DFT results

Crystal  System  Theory  Remark  Segregation energy from the same sort of site in bulk TiSi$_{2}$ (negative if bound) at the most stable site [eV]
interstitial B at the (011) twin boundary in C54 TiSi2  0.88 solute atoms per nm², with a the shortest axis and c the longest  RPBE  not checked against measurements  -0.10